| formula | case | theory | remark | result |
|---|---|---|---|---|
| w-AlN | Sc dopant on an Al site (Sc(Al)), charge state 0 | DFT (r2SCAN) | such values missed their lab check, which had only other elements | initial-state ΔE_B(Al 2p) w.r.t. perfect crystal (avg. of 2 atoms at r = 3.1 Å from defect center, lower-valued of 2 site types at this r) -0.07 eV; initial-state Al 2p core-level binding energy shift relative to the pristine crystal, averaged over 4 atoms at 3.1 Å from the defect center (higher value of 2 inequivalent site types at that distance) -0.01 eV; initial-state Al 2p core-level binding-energy shift relative to the perfect crystal, averaged over 4 atoms 3.2 Å from the defect center -0.03 eV; initial-state Al 2p core-level shift ΔE_B with respect to the perfect crystal for the atom at 4.9 Å from the defect centre 0.17 eV |
| α-Al2O3 | oxygen divacancy (V(O)–V(O)), charge state -2 | DFT (r2SCAN) | such values missed their lab check, which had only other elements | initial-state Al 2p core-level binding-energy shift relative to the perfect crystal, averaged over 2 atoms 1.2 Å from the defect center -2.40 eV; initial-state Al 2p core-level binding-energy shift relative to the perfect crystal, averaged over 2 atoms 2.7 Å from the defect center -0.92 eV; initial-state Al 2p core-level binding-energy shift relative to the perfect crystal, averaged over 2 atoms 3.1 Å from the defect center -1.54 eV |